Calculated properties

DFT (PBEsol) predicts that substitutional Ge on the Si site (next to 1 Mo, 5 Si and 4 W) in MoW2HfSi8 [Fmmm] (1-in-16 replacement) has a substitution energy of 0.60 eV.

r2SCAN meta-GGA gives a (001)-oriented CrB-type MnB surface (17.6 Å thick layer) an average nearest-neighbour interatomic distance of 1.973 Å, a film thickness t from the outermost nuclear positions of 16.24 Å and a minimum distance between any two atoms of 1.758 Å.

r2SCAN meta-GGA predicts that substitutional Mo on the vanadium site in Ir3VCa2 [P63/mmc] (1-in-6 replacement) has an electronic DOS in a window of about ±0.4 eV centered on the Fermi energy of 0.661 states/eV per atom.

r2SCAN meta-GGA gives the (110) surface of V3S4 [C2/m] (15.3 Å film) (remark: not the ground state; doubtful) a magnetic moment of 0.43 Bohr magnetons per atom.

r2SCAN meta-GGA gives a neutral Ti-on-Ru antisite defect (next to 2 Al and 6 Ti) in AlRu6Ti5 [Immm] (calculated in a cell of 24 atoms) a mean radial displacement of the defect's first coordination shell (positive outward) of 0.064 Å and a maximum displacement of a host atom from its unrelaxed position of 0.076 Å.

r2SCAN meta-GGA gives Mg substituting for Si in 3C-SiC [F-43m] (1 in 27) a substitution energy of 4.32 eV.

DFT (PBEsol) predicts that substitutional Hf on the Ca site in AlPtCa [P4/nmm] (1-in-8 replacement) has an electronic DOS in a window of about ±0.4 eV centered on the Fermi energy of 0.559 states/eV per atom.

HSE12s gives ordered RbMg0.5Cd0.5F3 [Fm-3m] a computed minimum direct band gap of 7.846 eV.

HSE06+D3 gives a 2D slab of RuSe2 [C2/m] (2 monolayers) a cleavage energy Ecl of 0.35 J m⁻².

MACE-MPA-0 (machine-learned potential) gives CuAgTeO [P4/nmm] an atomic volume of 20.0 A^3/atom.

DFT (PBEsol) predicts that a (100)-oriented Co3RhMn4 surface [I4/mmm] (10.1 Å thick layer) has an E_vac − EF of 4.75 eV.

DFT (PBEsol) gives NiPt3TiSi3 [Cmm2] (remark: doubtful: the cell and its end members may not have kept one structure) an energy of mixing ΔE_mix (reference states: Ni4TiSi3 and Pt4TiSi3, both in space group Cmm2) of -6.744 meV per atom.

HSE06 hybrid DFT gives Mo substituting for Mg in MgAl2O4 spinel [Fd-3m] (1 in 8) (remark: doubtful: a hybrid seldom loses a moment, so this one has probably kept a false state from its start) a computed largest gap near EF of 4.955 eV, a computed highest occupied to lowest unoccupied eigenvalue gap of 2.030 eV, a net spin magnetisation per cell of 0.000 μB and a maximum local spin moment of 0.000 μB.

r2SCAN meta-GGA predicts that Tl3OAt [P63/mmc] has an electron effective mass of 0.24 m0.

DFT (PBEsol) gives a (110)-oriented ordered Mg0.5Zn0.5S surface [Pmn21] (10.1 Å thick layer) a VBM depth below vacuum of 6.16 eV.

HSE06 hybrid DFT gives the (10-10) surface of Tl2MnSnCl6 [R-3] (8.6 Å film) (remark: not the ground state) a maximum local spin moment of 4.442 μB.

r2SCAN meta-GGA gives K substituting for Ba in BaMg2Ga6 [Immm] (1 in 4) a unit cell dimension a of 4.318 Å, a unit cell dimension b of 7.593 Å, a c-axis lattice parameter of 12.01 Å, an average distance from the dopant site to its 12 nearest neighbors of 3.462 Å and a change in average atomic volume of -0.625 %.

r²SCAN+SOC predicts that a neutral missing La atom (next to 2 P, 1 Sn and 3 Te) in SnLa4PTe2 [P2/m] (32-atom supercell, elemental reference states) (remark: doubtful: it includes the strain energy of another functional's geometry) has a formation energy of 3.72 eV.

r²SCAN+rVV10 predicts that a neutral Se vacancy (next to 3 Co and 1 Fe) in CuFeCo4Se8 [I-4m2] (28-atom cell, from the pure elements) (remark: not the ground state; doubtful: it includes the strain energy of another functional's geometry) has a formation energy of 2.88 eV.

GW (G₀W₀@r²SCAN) predicts that substitutional As on the Se site (4-fold site) in Y2CaSe4 [P2/m] (1-in-16 replacement) has a computed largest gap near EF of 1.224 eV and a computed highest occupied to lowest unoccupied eigenvalue gap of 1.224 eV.

SevenNet-l3i5 (machine-learned potential) predicts that P substituting for Se in YTlSSe [P63mc] (1 in 8) has a substitution energy of 1.91 eV.

PBEsol+DMFT predicts that Au4VHf [P4/mmm] has a largest paramagnetic-state d-shell local moment at long times of 2.590 μB and a largest instantaneous d-electron local moment of 2.975 μB.

HSE06 hybrid DFT predicts that Ga4Ni4Ru3FeMn4 [P-43m] has an electronic DOS in a window of about ±0.4 eV centered on the Fermi energy of 0.204 states/eV per atom, a near-EF spin polarization of 44.83 % and a maximum local spin moment of 4.080 μB.

HSE06 hybrid DFT gives a (010)-oriented Ga2HgSe2 surface [C2/m] (9.3 Å thick layer) an electron affinity of 3.87 eV.

DFT-LDA predicts that a (100)-oriented slab of Mo2Y2Ge2C (~9 Å thick, indexed on the ordered crystal's axes, outermost Mo replaced by Cr) has an E_vac − EF of 3.82 eV.

HSE06 hybrid DFT gives a neutral Zr-on-Hf antisite defect in Zr3Hf2Sb3 [P63/mcm] (calculated in a cell of 32 atoms) an electronic DOS in a window of about ±0.4 eV centered on the Fermi energy of 0.691 states/eV per atom.

SOGGA gives a (100)-oriented AlIr2TiY surface [I-4m2] (8.0 Å thick layer) an E_vac − EF of 3.82 eV.

TPSS predicts that substitutional Zn on the Sc site (site 1 of 3) in Sc3InO6 [Cm] (with 11.1% zinc) has a net spin magnetisation per cell of 1 μB and a maximum local spin moment of 0.184 μB.

rVV10 gives a sheet of TaSnS4 [C2/m] (5 layers) a cleavage energy Ecl of 0.41 J m⁻².

r²SCAN-L gives neutral O at an interstitial site in Mo6Ti2CN3 [C2] (calculated in a cell of 36 atoms) an electronic DOS in a window of about ±0.4 eV centered on the Fermi energy of 0.483 states/eV per atom.

r2SCAN meta-GGA predicts that the (001) surface of Hf4NbN4 [I4/m] (9.1 Å film) has an electronic DOS in a window of about ±0.2 eV centered on the Fermi energy of 0.328 states/eV per atom.

optPBE-vdW predicts that Ir4YSr [F-43m] has an electronic DOS in a window of about ±0.4 eV centered on the Fermi energy of 0.814 states/eV per atom.